compound  symmetry  system  theory  remark  result
CH2N adsorbed on the Mo (111) facet  -  -  RPBE//rev-vdW-DF2  the same calculation in rev-vdW-DF2 missed its lab check  formation energy relative to CH4(g), NH3(g) and H2(g) 1.14 eV
amorphous In-Ga-Zn oxide (In:Ga:Zn = 2:3:1)  -  O atom (bonded to 1 In and 2 Ga; 2.62 Å from the defect) at an O vacancy holding one H (charge +1; as H on metal; the missing O was bonded to 1 In and 2 Ga; nearest metals Ga at 1.7 Å, In at 2.0 Å, Ga at 2.8 Å, Ga at 2.9 Å and Ga at 3.3 Å)  r²SCAN  not checked against measurements; a learned potential made the glass; without the cell's charged background, about 0.2 eV higher per unit of positive charge; with the core hole its sign may differ  initial-state O 1s core-level binding energy shift relative to the O average in the defect-free film 0.29 eV; ΔE_B(O 1s, initial state) with respect to the same site in the defect-free cell 0.23 eV
covellite cupric sulfide  No. 194  r2SCAN-relaxed structure  r²SCAN + Boltzmann transport with a constant relaxation time  this method missed its lab check on Hall coefficients for a constant mean free path; so anisotropic that a polycrystal's value can lie far from the mean  ordinary low-field Hall coefficient R_H for B ∥ a at 295 K (negative for electrons) 3.67 ×10⁻¹⁰ m³/C; ordinary Hall coefficient R_0 in the low-field limit (T = 295 K, H ∥ c, negative for electrons) 6.60 ×10⁻¹⁰ m³/C; ordinary Hall coefficient R_0 in the weak-field limit at 295 K, averaged over directions (negative for electron-like carriers) 4.65 ×10⁻¹⁰ m³/C
metallic rhodium  No. 225  randomly located carbon interstitial defects (C_i), defect-to-lattice-site ratio 12.0:100  LDA on PBEsol geometries  -  N(E_F) 1.4 states/(eV atom)
bare Si(100) slab with p(2×2) dimer buckling  -  intact adsorbed Al(NMe2)3, adsorbed at a surface density of 0.85 × 10¹⁴ per cm²  r²SCAN on r²SCAN+rVV10 geometries  -  vacuum level with the adsorbate relative to that of the adsorbate-free surface -1.33 eV
amorphous InGaZnO4 (cooled at 270 K/ps)  -  O atom (bonded to 2 Ga and 1 Zn; 3.64 Å from the defect) at an O vacancy holding one H (charge +1; as H on metal; the missing O was bonded to 1 In, 1 Ga and 1 Zn; nearest metals Ga at 2.0 Å, In at 2.1 Å, Zn at 2.7 Å, In at 3.1 Å and Ga at 3.4 Å)  HSE06 on r²SCAN geometries  such values missed their lab check; a learned potential made the glass  ¹⁷O quadrupole coupling constant (C_Q) 5.61 MHz
cyclo-C(CH2CH3)CH2CH2CHCHCH_ads at the Ru(10-11) surface  -  -  r²SCAN+rVV10//rev-vdW-DF2  the same calculation in rev-vdW-DF2 missed its lab check  E_ads (negative if bound) -3.28 eV; ΔE_f [CH4(g)/H2(g) reference] 5.36 eV
an O vacancy in amorphous In-Ga-Zn oxide (In:Ga:Zn = 2:1:2)  -  161-atom sample no. 4, Fermi level at the conduction band minimum, against ½O2  HSE06 (relaxed in HSE06)  a learned potential made the glass; not checked against measurements; corrected for the glass's own relaxation  formation plus migration energy for long-range diffusion, from the lowest-energy site, charge state +2 3.23 eV
amorphous indium zinc oxide with an atomic In:Zn ratio of 1:1  -  In atom (bonded to 6 O; 3.67 Å from the defect) at interstitial H (charge -1; as H on metal; nearest metals Zn at 1.7 Å, In at 1.8 Å, Zn at 2.5 Å, In at 2.8 Å and Zn at 3.3 Å)  r²SCAN  such values missed their lab check, which had only other elements; a learned potential made the glass; usually not the lowest form at this charge  ¹¹⁵In NMR quadrupolar coupling parameter C_Q -243 MHz; electric-field-gradient (EFG) asymmetry η 0.61
the gas-phase dissociative ionization e⁻ + AcOMe → OAc + CH3⁺ + 2 e⁻  -  parent molecule: methyl acetate  r²SCAN-D4//ωB97X-D3(BJ)  -  E_th (thermochemical, 0 K) 13.34 eV
rutile SnO2  P42/mnm  As on Sn's site, charge +1, no free-carrier scattering, 1e20 defects/cm³, 300 K, relaxation-time approximation  r²SCAN + T-matrix and Boltzmann transport  this method missed its lab check on dopants that give free carriers; the defect's scattering is probably a little low  vibrational frequency below which modes carry 50% of the phonon heat flux 2.7 THz; MFP below which phonons contribute 50% of the lattice thermal conductivity 87 nm
H scission step SiHOC(CH3)(CHC(CH3)(O))* → SiOC(CH3)(CHC(CH3)(O))* + H* on the (111) facet of Ir  -  -  r²SCAN+rVV10//rev-vdW-DF2  the same calculation in rev-vdW-DF2 missed its lab check  activation energy from the adsorbed reactant 0.32 eV